Computed values

With DD-PBE0 on HSE06 geometries, we obtain for a vacancy of Ga next to interstitial H in wurtzite GaN in P63mc (charge 0, spin 1, about Cs symmetry, nucleus: Ga with 4 N at 1.93 to 1.94 Å, 1.94 Å from the atom with the most spin, mean of 2 alike) (remark: the isotropic part lacks core polarization) a Fermi contact term for ⁶⁹Ga of -45.9 MHz and a b(⁶⁹Ga) (axial hf term, A∥ = a + 2b) of 1.84 MHz.